Calculated properties

Compound, Space group, Theory, Result, experiment
tetragonal iridium zirconium phosphide (IrZrP2), "P4/nmm, tetragonal", r2SCAN meta-GGA, elastic constant C33 271.1 GPa; elastic constant C44 75.95 GPa; isotropic Poisson ratio (VRH) 0.326, -
wurtzite AlP, P63mc, GGA-PBEsol, elastic constant C33 171.8 GPa; elastic constant C44 35.92 GPa; isotropic Poisson ratio (VRH) 0.283; empirical-model Hv 6.656 GPa; longitudinal sound speed in the polycrystalline material 7.872 km/s; transverse acoustic velocity v_T in polycrystalline form 4.330 km/s, "AlP (zincblende, F-43m): Vickers hardness 9.4 GPa"
trigonal ordered Mg0.1Cd0.1Zn0.8O, "P3m1, trigonal", GGA-PBEsol, elastic constant C33 209.7 GPa; elastic constant C44 31.23 GPa; isotropic Poisson ratio (VRH) 0.376; longitudinal sound speed in the polycrystalline material 5.801 km/s; transverse acoustic velocity v_T in polycrystalline form 2.584 km/s; θ_D from elastic constants 376.5 K, -
hexagonal Be-Hf compound Be5Hf, "P6/mmm, hexagonal", GGA-PBE, elastic constant C33 279.6 GPa; elastic constant C44 162.0 GPa; isotropic Poisson ratio (VRH) 0.158; longitudinal sound speed in the polycrystalline material 6.868 km/s; transverse acoustic velocity v_T in polycrystalline form 4.377 km/s; θ_D from elastic constants 661.4 K, -